Computed values

InGaSb2(001) [zincblende (100)] on AlO2H(100)
functional: r2SCAN+rVV10
work of separation: 0.40 J/m²
shortest distance across: 2.50 Å
interface dipole: 0.11 eV

LaInO3(001) on cubic SrZrO3(110)
functional: r2SCAN+rVV10
work of separation: 2.96 J/m²
shortest distance across: 2.10 Å
interface dipole: -0.11 eV